{"compound": "AlLiH4", "space_group": "I41/a", "system": "Zn_{Al} defect, 10% Zn-doped", "method": "DFT-PBEsol", "calculated width of the largest electronic gap close to E_F [eV]": 3.195, "calculated energy gap between occupied and unoccupied states [eV]": 0.000}